Task: estimate the HSE06 on r2SCAN geometries result for a Zn atom (bonded to 4 O; 3.90 Å from the defect) at an O vacancy holding one H (charge +1; as H on metal; the missing O was bonded to 2 Ga and 2 Zn; nearest metals Ga at 1.8 Å, Ga at 2.3 Å, Zn at 2.3 Å, Zn at 2.5 Å and Zn at 3.2 Å) in amorphous In-Ga-Zn oxide (In:Ga:Zn = 1:3:6) (remark: such values missed their lab check; a learned potential made the glass).
Answer: quadrupole coupling C_Q of ⁶⁷Zn -35.5 MHz

Q: What does ωB97X-D3(BJ) give for the reactant complex of the gas-phase protolysis MoH2Cp2 + HCOOH → MoH(HCOO)Cp2 + H2 (singlet)?
A: The H-H distance (bond that the reaction forms) is 1.76 Å and the H-H Mayer bond order (bond that the reaction forms) is 0.03.

Q: What does r2SCAN+rVV10 give for rock salt AlN with Y on 25% of the cation sites (stress-free, one quasi-random Al36Y12N48 cell)?
A: The effective coordination number of Al is 5.1, the mean bond length of Al is 2.034 Å, the effective coordination number of Y is 5.7, the mean bond length of Y is 2.303 Å, the effective coordination number of N is 4.8 and the mean bond length of N is 2.072 Å.

Task: estimate the rev-vdW-DF2 on r2SCAN+rVV10 geometries result for one CO2 molecule in amorphous hydrogenated silicon carbonitride (a-SiCN:H) containing 39 at.% hydrogen (Si₃₆N₂₂C₂₈H₅₄ model) (at one supercell's bottleneck, with a closest C–H contact of 2.02 Å and its centre 1.9 Å from the nearest atom of the empty host) (remark: not checked against measurements; the glass is a bond-switching model; for the intact gas, which may also react with the glass).
Answer: barrier to permeation (highest point of the easiest path through the glass, relative to the free gas) 0.30 eV and barrier to diffusion (highest point of the easiest path through the glass, relative to the lowest site) 0.60 eV